* CsNdS₂ in P6₃/mmc: SOGGA magnetic moment 0.75 μB per atom
* Fe₂NiB₂ in P2/m: DFT-LDA magnetic moment 0.55 μB per atom
* HfTiMnRu in P4mm: r2SCAN+rVV10 magnetic moment 0.16 μB per atom
* CoPdAs in F-43m, on the lattice of RuPdAs: SOGGA magnetic moment 0.00 μB per atom
* ScCo₄Zn in F-43m: r²SCAN magnetic moment 0.97 μB per atom
* Sr₂CrNbO₆ in C2/m, +3% uniaxial strain along [010], other dimensions held: CAM-B3LYP (remark: not the ground state) magnetic moment 0.30 μB per atom
* Fe₅Al₄Si in P4/mmm: r2SCAN+SOC magnetic moment 0.29 μB per atom
* Sc2TiGeN in P4/mmm, on the lattice of Sc2TiSnN: BEEF-vdW magnetic moment 0.21 μB per atom